Simulation summary

Task: estimate the r²SCAN result for hexagonal MgHf<sub>2</sub>Zr<sub>6</sub> (P-6m2).
Answer: average Bader volume of Mg 11.4 Å³, average Bader volume of Hf 23.6 Å³ and average Bader volume of Zr 24.8 Å³

Q: What does r2SCAN+rVV10 give for C20H14Br2 (P21/c)?
A: The average Bader volume of C is 10.1 Å³, the average Bader volume of H is 6.4 Å³ and the average Bader volume of Br is 35.9 Å³.

Q: What does r²SCAN give for monoclinic Ag<sub>8</sub>Zn<sub>3</sub>Ga<sub>2</sub> (C2/m)?
A: The average Bader volume of Ag is 19.0 Å³, the average Bader volume of Zn is 14.2 Å³ and the average Bader volume of Ga is 15.6 Å³.

Q: What does r2SCAN+rVV10 give for Ag3SnTe2 (C2/m)?
A: The average Bader volume of Ag is 22.1 Å³, the average Bader volume of Sn is 31.0 Å³ and the average Bader volume of Te is 33.6 Å³.

Task: estimate the r²SCAN result for B₅CuNi₁₂ (Immm, orthorhombic).
Answer: average Bader volume of Ni 9.9 Å³, average Bader volume of Cu 10.5 Å³ and average Bader volume of B 6.7 Å³

Task: estimate the r²SCAN result for tetragonal Ca<sub>3</sub>ZrZn<sub>4</sub> (P4/mmm).
Answer: average Bader volume of Ca 15.1 Å³, average Bader volume of Zr 18.1 Å³ and average Bader volume of Zn 29.1 Å³

Q: What does r²SCAN give for cubic YScNiPt (F-43m)?
A: The average Bader volume of Y is 14.1 Å³, the average Bader volume of Sc is 11.2 Å³, the average Bader volume of Ni is 20.2 Å³ and the average Bader volume of Pt is 28.6 Å³.

Q: What does r²SCAN give for Cu2ZnAl (Pmm2)?
A: The average Bader volume of Cu is 14.7 Å³, the average Bader volume of Zn is 12.8 Å³ and the average Bader volume of Al is 8.7 Å³.

Q: What does r²SCAN give for H₆Li₃MnNa (R3̄m, rhombohedral)?
A: The average Bader volume of Na is 10.5 Å³, the average Bader volume of Li is 3.6 Å³, the average Bader volume of Mn is 12.1 Å³ and the average Bader volume of H is 12.4 Å³.

Q: What does r²SCAN give for Ag₆CrO₈Si (I4₁/amd, tetragonal)?
A: The average Bader volume of Ag is 17.8 Å³, the average Bader volume of Cr is 7.0 Å³, the average Bader volume of Si is 2.8 Å³ and the average Bader volume of O is 12.9 Å³.

Task: estimate the r²SCAN result for monoclinic Li<sub>2</sub>Sr<sub>2</sub>Al(PO<sub>4</sub>)<sub>3</sub> (P2<sub>1</sub>/c).
Answer: average Bader volume of Li 3.0 Å³, average Bader volume of Sr 16.8 Å³, average Bader volume of Al 3.2 Å³, average Bader volume of P 2.8 Å³ and average Bader volume of O 15.2 Å³

Q: What does r²SCAN give for monoclinic Nd<sub>4</sub>Mg<sub>7</sub>Ge<sub>6</sub> (C2/m)?
A: The average Bader volume of Nd is 22.6 Å³, the average Bader volume of Mg is 7.4 Å³ and the average Bader volume of Ge is 41.2 Å³.